First-principles data

formula  system  functional  remark  solution energy (taking up α-cristobalite and giving off monoclinic ZrO2) [eV per Si]
vacuum-separated ZrO2 (111) slab containing 6 cation planes and constructed from the non-centrosymmetric orthorhombic structure (space group Pca2_1)  polar axis c, with 1 × (OH⁻ added on the positive face and H⁺ added on the negative face), doped with 1 Si for Zr per 46 Å² cell, dopants in the middle layers  PBEsol on r²SCAN+rVV10 geometries  not checked against measurements  1.985